DFT results

Formula & Case & Functional & Remark & Result \\
\hline
anatase-phase TiO$_2$/GeO$_2$ superlattice with (001) interfaces & (5,1) stacking, σ = 0, space group I$\bar{4}$m2, a ≤ b in the ideal anatase cell, single domain, 0 K, clamped (fixed-strain) response & DFT-PBEsol & the same calculation in r2SCAN+rVV10 missed its lab check & mean static permittivity 35.7; static permittivity normal to the layers 20.8; static permittivity along a 43.2; static permittivity along b 43.2; static permittivity along c 20.8 \\
La+V co-substituted ZrO$_2$ with the tetragonal P42/nmc structure (cation-site fractions: 3.12% La, 3.12% V) & stress-free, Zr$_{30}$LaVO$_{64}$ SQS supercell, one configuration & DFT-PBEsol & the same calculation in r2SCAN+rVV10 missed its lab check & mean static permittivity (at fixed strain) 45.0; lowest principal static permittivity (at fixed strain) 22.6; middle principal static permittivity (at fixed strain) 54.3; highest principal static permittivity (at fixed strain) 58.1 \\
a (001) superlattice of rock-salt MgO and ZnO & 3 and 1 cation planes in turn, stress-free, space group P4/mmm, pseudocubic axes a ≤ b, single domain at 0 K and fixed strain & DFT-PBEsol & not checked against measurements; r2SCAN+rVV10 misses the rise in permittivity seen in real (Be,Mg)O films & mean static permittivity 12.8; static permittivity normal to the layers 12.4; static permittivity along a 13.1; static permittivity along b 13.1; static permittivity along c 12.4 \\
a (001) superlattice of perovskite BaTiO3 and CaTiO3 & 1 and 1 cation planes in turn, stress-free, space group Pmm2, pseudocubic axes a ≤ b, single domain at 0 K and fixed strain & DFT-PBEsol & the same calculation in r2SCAN+rVV10 missed its lab check; the cell is polar, so this may be a frozen ferroelectric's response; its symmetry isn't settled & mean static permittivity 78.3; static permittivity normal to the layers 110; static permittivity along a 101; static permittivity along b 24.0; static permittivity along c 110 \\